First-principles data

the splitting of a free NbFCl2 molecule into neutral NbFCl and Cl fragments was studied in CCSD(T)//ωB97X-D3(BJ) (remark: not checked against measurements), where its bond dissociation energy at 0 K equals 4.36 eV.

Within CCSD(T)//ωB97X-D3(BJ), the gas-phase dissociation EtNH2 → CH2NH2 + CH3 (parent molecule: ethylamine) (remark: not checked against measurements) is found to have a bond dissociation energy at 0 K of 3.48 eV.

the gas-phase dissociation CH2NMe2 → NMe2 + CH2 (parent molecule: dimethylaminomethyl radical) was studied in PBE0-D3(BJ)//ωB97X-D3(BJ) (remark: not checked against measurements), where its bond dissociation energy at 0 K equals 4.07 eV.

Within r2SCAN-D4//ωB97X-D3(BJ), the gas-phase dissociation Ga(EtCp)Me2 → GaMe2 + EtCp (remark: not checked against measurements) is found to have a bond dissociation energy at 0 K of 2.77 eV.

the gas-phase dissociation Si(OEt)2 → Si(OEt) + OEt was studied in ωB97M-V//ωB97X-D3(BJ) (remark: not checked against measurements; a structure keeps a stray imaginary mode), where its bond dissociation energy at 0 K equals 4.77 eV.

Within PBE0-D3(BJ)//ωB97X-D3(BJ), the splitting of a free WH2F3 molecule into neutral WH2F2 and F fragments (remark: not checked against measurements; a ground state's spin is unsure) is found to have a bond dissociation energy at 0 K of 4.68 eV.

Within B2GP-PLYP-D3(BJ)//ωB97X-D3(BJ), the splitting of a free SnF3I molecule into neutral SnF3 and I fragments (remark: not checked against measurements) is found to have a bond dissociation energy at 0 K of 2.52 eV.

Within ωB97M-V//ωB97X-D3(BJ), the gas-phase dissociation AlCl2(NHMe) → AlCl2 + NHMe (remark: not checked against measurements) is found to have a bond dissociation energy at 0 K of 4.32 eV.

Within B2GP-PLYP-D3(BJ)//ωB97X-D3(BJ), the gas-phase dissociation RhCp → Rh + Cp (remark: not checked against measurements; a ground state's spin is unsure; an atom's spin-orbit lowering may be too small) is found to have a bond dissociation energy at 0 K of 3.23 eV.

Within PBE0-D3(BJ)//ωB97X-D3(BJ), the gas-phase dissociation AlMeBr2 → AlBr2 + CH3 (remark: not checked against measurements) is found to have a bond dissociation energy at 0 K of 3.36 eV.

the gas-phase dissociation GeCl2(OEt) → GeCl2 + OEt was studied in ωB97M-V//ωB97X-D3(BJ) (remark: not checked against measurements; a structure keeps a stray imaginary mode), where its bond dissociation energy at 0 K equals 1.59 eV.

Within ωB97M-V//ωB97X-D3(BJ), the reaction Co(SiH3)(CO)3(g) → Co(SiH3)(CO)2(g) + CO(g) (remark: not checked against measurements; far from the other functionals; the double hybrid and the other functionals disagree; a ground state's spin is unsure) is found to have a bond dissociation energy at 0 K of 1.14 eV.

Within PBE0-D3(BJ)//ωB97X-D3(BJ), the splitting of a free H2NO molecule into neutral HNO and H fragments (remark: not checked against measurements) is found to have a bond dissociation energy at 0 K of 2.94 eV.

the reaction GaCl3(C2H4)(g) → GaCl3(g) + C2H4(g) was studied in r2SCAN-D4//ωB97X-D3(BJ) (remark: not checked against measurements), where its bond dissociation energy at 0 K equals 0.48 eV.

the gas-phase dissociation AlH2Me → AlH2 + CH3 was studied in ωB97M-V//ωB97X-D3(BJ) (remark: not checked against measurements), where its bond dissociation energy at 0 K equals 3.59 eV.

the gas-phase dissociation InMe(SiMe3) → InMe + SiMe3 was studied in PBE0-D3(BJ)//ωB97X-D3(BJ) (remark: not checked against measurements), where its bond dissociation energy at 0 K equals 1.11 eV.

the reaction CHF2CN(g) → CHF2(g) + CN(g) (parent molecule: difluoroacetonitrile) was studied in ωB97M-V//ωB97X-D3(BJ) (remark: not checked against measurements), where its bond dissociation energy at 0 K equals 5.07 eV.

the reaction AlH(NH2)(g) → AlH(g) + NH2(g) was studied in B2GP-PLYP-D3(BJ)//ωB97X-D3(BJ) (remark: not checked against measurements), where its bond dissociation energy at 0 K equals 3.10 eV.

Within r2SCAN-D4//ωB97X-D3(BJ), the gas-phase dissociation CoCp(CNMe) → CoCp + CNMe (CNMe: methyl isocyanide) (remark: not checked against measurements) is found to have a bond dissociation energy at 0 K of 2.53 eV.

Within PBE0-D3(BJ)//ωB97X-D3(BJ), the splitting of a free AlH(CF3) molecule into neutral Al(CF3) and H fragments (remark: not checked against measurements) is found to have a bond dissociation energy at 0 K of 1.92 eV.

the splitting of a free IrCl(CO)2 molecule into neutral Ir(CO)2 and Cl fragments was studied in B2GP-PLYP-D3(BJ)//ωB97X-D3(BJ) (remark: not checked against measurements; includes a large, rough spin-orbit shift), where its bond dissociation energy at 0 K equals 3.98 eV.

the gas-phase dissociation ZrCl3(OSiH3) → ZrCl3 + SiH3O was studied in r2SCAN-D4//ωB97X-D3(BJ) (remark: not checked against measurements), where its bond dissociation energy at 0 K equals 5.54 eV.

Within r2SCAN-D4//ωB97X-D3(BJ), the gas-phase dissociation MoCp2Br → MoCpBr + Cp (remark: not checked against measurements) is found to have a bond dissociation energy at 0 K of 3.49 eV.

Within PBE0-D3(BJ)//ωB97X-D3(BJ), the splitting of a free SiF3(OAc) molecule into neutral SiF2(OAc) and F fragments (remark: not checked against measurements) is found to have a bond dissociation energy at 0 K of 6.71 eV.